According to r2SCAN meta-GGA, substitutional F on the O site in amorphous In-Ga-O (In:Ga = 2:1) (at an O site originally bonded to In at 2.16 Å, In at 2.17 Å, In at 2.25 Å, In at 2.30 Å, Fermi level at the conduction band minimum, against ½F2 and ½O2) (remark: a learned potential made the glass; not checked against measurements; one site in one model; may include the glass's own relaxation) has a formation energy (charge +1) of -1.42 eV.